Computed values

PBEsol predicts that CdSe (cadmium selenide) (P6_3mc) (wurtzite structure, in shear on (0001) along [1-100], other stresses relaxed) (remark: not checked against measurements) has an engineering shear strain at peak shear stress of 24.5 %. r2SCAN gives intermetallic CoAl (Pm-3m) (in shear on (123) along [11-1], other stresses relaxed) (remark: not checked against measurements; run without spin, though a magnetic state lies lower at the highest stress) an engineering shear strain at peak shear stress of 24.5 %.